We ran ωB97M-V/SMD//B3LYP-D4 with no outer waters on the water-solvated [Al(C<sub>2</sub>O<sub>4</sub>)(OH)(H<sub>2</sub>O)<sub>3</sub>] complex (octahedral, singlet, ligand bound by 2 carboxyl O; ligand, in any protonation state: oxalate) and found that its net atomic charge of aluminum from intrinsic atomic orbitals is 1.48 e, its intrinsic atomic orbital charge on the oxalate ligand is -1.46 e, its IAO charge per coordinated H2O (avg.) is 0.20 e, its partial charge on the hydroxide ligand from intrinsic atomic orbital analysis is -0.63 e and its net atomic charge of the most positive H from IAO population analysis is 0.447 e.
When the nitrogen–sulfur neutral-atom pair in isolation (most stable electronic state found, E = 0 for the dissociated atoms) is calculated with scalar-relativistic ωB97M-V (remark: not checked against measurements), the pair potential V(r) at r = 0.1 Å is 8465.4 eV, the pair potential V(r) at r = 0.125 Å is 5951.9 eV, the pair potential V(r) at r = 0.15 Å is 4408.8 eV, the pair potential V(r) at r = 0.2 Å is 2663.7 eV, the pair potential V(r) at r = 0.25 Å is 1715.0 eV and the pair potential V(r) at r = 0.3 Å is 1143.2 eV.
We ran detailed balance with unit sticking on r2SCAN+rVV10//rev-vdW-DF2 on CH3CH2CH3 adsorbed on Ir(211) (remark: the same calculation in rev-vdW-DF2 missed its lab check on binding energies) and found that its log10 of the rate constant for desorption in s⁻¹ at 200 °C is 7.9, its log10 of the rate constant for desorption in s⁻¹ at 300 °C is 9.2 and its log10 of the rate constant for desorption in s⁻¹ at 400 °C is 10.1.
When the reaction N-H* + MoO2Cl2 → N-MoOCl2(OH)* on AlN(0001) slab in which three of every four top aluminum atoms carry NH<sub>2</sub> and the fourth carries NH<sub>3</sub> (in-plane cell area 1.00 nm², pressure of the gas 10 Pa) is calculated with transition-state theory on HSE06-D3(BJ)//r2SCAN+rVV10 (remark: r2SCAN+rVV10 missed its lab check on sticking probabilities; a higher saddle may lie on the way; includes a surface proton's move; other bonds change too; the polar slab has an unscreened field; the product can fall back, so it assumes a further step that takes 1 s; with estimated vibrations), the log10 of the net turnover frequency in s⁻¹ at 150 °C, neglecting competing reactions is 0.2, the log10 of the net turnover frequency in s⁻¹ at 250 °C, neglecting competing reactions is -2.7, the log10 of the net turnover frequency in s⁻¹ at 350 °C, neglecting competing reactions is -4.7 and the log10 of the net turnover frequency in s⁻¹ at 450 °C, neglecting competing reactions is -6.1.
When the reaction BuPO3H2 → O2P(OH)Bu* + H* (by O-H scission; BuPO3H2 = butylphosphonic acid) on clean Mo(110) (supercell area of 1.12 nm²) is calculated with r2SCAN+rVV10, the d<sub>TS</sub>(O–H) of the bond cleaved in the reaction is 1.22 Å, the lower bound on the imaginary frequency of the transition state is 1115 cm-1 and the ZPE correction to the transition-state energy, relative to the separated reactants is -0.19 eV.
We ran r²SCAN on interstitial molecular O<sub>2</sub> in amorphous InGaZnO<sub>4</sub> (next to a void, where at charge 0 it settles as molecular O<sub>2</sub> in the triplet state, both O atoms lacking bonds to metal cations) (remark: a learned potential made the glass; not checked against measurements, and a related check on crystals missed; one site in one model) and found that its (-1/-2) thermodynamic transition level below the conduction band edge is 0.10 eV.
When Si-N hydrolysis in Si(NH<sub>2</sub>)<sub>2</sub>(OH)-NHSiH<sub>3</sub> (SiN cluster model, aqueous, ethylenediamine-assisted) (extra explicit waters: 3, etchant: 1 M, mechanism: associative) is calculated with LC-ωPBE-D3(BJ)/SMD//B3LYP-D4 (remark: this method missed its lab check; ωB97M-V's Si-N barriers are far below those from measured etch rates), the overall free-energy barrier ΔG‡ (25 °C, largest climb from the reactants or any earlier minimum) is 59.9 kJ mol⁻¹ and the base-10 logarithm of the per-bond Eyring rate in s⁻¹ at 25 °C and an etchant concentration of 1 mol L⁻¹ is 2.3.
When gaseous WO2I2 (name: diiododioxotungsten) is calculated with CCSD(T)//ωB97X-D3(BJ) (remark: not checked against measurements; probably a little low, as the bonds to iodine come out too short), the E(neutral) − E(anion) with both at the neutral equilibrium geometry is 1.88 eV and the anion VDE is 2.69 eV.